Computed values

Formula  System  Theory  La 6s share of the extra electron's orbital in the relaxed anion [%]  La 5d share of the extra electron's orbital in the relaxed anion [%]  Share of the extra electron's orbital in the relaxed anion that lies outside the free atoms' occupied shells [%]  Root-mean-square radius of the extra electron's orbital in the relaxed anion [Å]
gaseous La(OH)(OEt)2  name: diethoxo(hydroxo)lanthanum  ωB97M-V//ωB97X-D3(BJ)  46  16  36  3.4